crystal, space group, functional, result
C2H9FeNO7P2, P-1, r2SCAN+U+rVV10, average on-site plus induced spin moment μ_s per Fe 4 μB
RbK2Tl3Cl6, C2/m, r2SCAN+rVV10, energy above the convex hull 23 meV/atom; E_coh per atom 3.19 eV/atom; ρ_calc 4.27 g/cm³; ΔH_f (incl. SOC) -1.682 eV/atom
Sr2MnTaO6, C2/m, r2SCAN+U, mean atomic volume 12.6 A^3/atom
hexagonal Er2Cs3I9, P63/mmc, r2SCAN+rVV10 shifted to the HSE06 gap, static refractive index n(0) 1.96; ε_∞ 3.83; refractive index n (λ = 589 nm) 2.03; Δn(λ → ∞) 0.007; birefringence at 589 nm 0.009; V-number 19